First-principles data

Task: estimate the r²SCAN+rVV10 result for an S atom (bonded to 2 H, and to Al of the surface; donating an H bond to O) of intact adsorbed H2S on clean α-Al₂O₃(0001) (adsorbed at an areal density of 0.73/nm²) (remark: at best metastable, as a reacted form is lower).
Answer: shortest bond length S-H 1.35 Å, longest bond length S-H 1.37 Å, bond length S-Al (to the surface) 2.43 Å, hydrogen-bond length from H to its acceptor (donated to O) 2.04 Å and height above the adsorbate-free surface's top heavy atom 2.5 Å